DFT results

BaLaScOsSiO$_{3}$ [Pbcm] by r2SCAN => energy of formation -2.5 eV per atom
MoNF [Pmma] by r2SCAN => energy of formation -1.3 eV per atom
PbBi$_{4}$Ge$_{5}$O$_{18}$ [P1] by r2SCANh => energy of formation -1.5 eV per atom
ordered In$_{0.5}$Ga$_{0.5}$Te [Pbca] by r2SCAN+rVV10 => energy of formation -0.4 eV per atom
trirutile ZnTa$_{2}$O$_{6}$ by r2SCANh => energy of formation -2.8 eV per atom
Ni$_{2}$ZnGe$_{3}$ [Pn$\bar{3}$m] by r2SCAN => energy of formation -0.2 eV per atom
Li$_{2}$AgAs [F$\bar{4}$3m] by r2SCAN+rVV10 => energy of formation -0.5 eV per atom
Hf$_{6}$HgZn$_{2}$C$_{4}$Bi [P2$_{1}$/m] by r2SCAN => energy of formation -0.7 eV per atom
TaVAuC [P$\bar{3}$m1] by r2SCAN => energy of formation -0.5 eV per atom
GdAg$_{7}$CdSn$_{3}$Te$_{4}$Se$_{8}$ [P1] by r2SCAN => energy of formation -0.4 eV per atom
Cr$_{7}$C$_{5}$ [Cmcm] by r2SCAN => energy of formation 0.0 eV per atom
KBaCuSnSe$_{4}$ [I222] by r2SCAN => energy of formation -1.1 eV per atom
Sr$_{3}$Pd [Pnma] by r2SCAN+rVV10 => energy of formation -0.3 eV per atom
H-type La$_{2}$Si$_{2}$O$_{7}$ by HSE06 => energy of formation -3.4 eV per atom
La$_{3}$NTe$_{3}$ [P$\bar{1}$] by r2SCAN+rVV10 => energy of formation -1.9 eV per atom
MgBe3O4 [I-42m] by r2SCAN => energy of formation -2.8 eV per atom
RbKCuP [P2$_{1}$/m] by r2SCAN+rVV10 => energy of formation -0.4 eV per atom
Ca$_{15}$PoS$_{14}$ [P6$_{3}$/mmc] by r2SCAN => energy of formation -2.4 eV per atom
ordered Ba$_{0.5}$Ca$_{0.5}$O$_{2}$ [P$\bar{1}$], no spin by PBE0 => energy of formation -1.9 eV per atom
NaYIr$_{4}$Si$_{4}$ [P4/mmm] by r2SCAN => energy of formation -0.9 eV per atom
Sr15LaAcHf15O48 [P1] by r2SCAN0 => energy of formation -3.7 eV per atom
hexagonal CdTe by r2SCAN+rVV10 => energy of formation -0.5 eV per atom [experiment: CdTe (F-43m): formation enthalpy -93 kJ/mol]
Be$_{2}$SbI [I$\bar{4}$2d] by r2SCAN => energy of formation 0.0 eV per atom
ordered Cs$_{0.25}$Rb$_{0.75}$CdCl$_{3}$ [Pm] by r2SCAN+rVV10 => energy of formation -1.8 eV per atom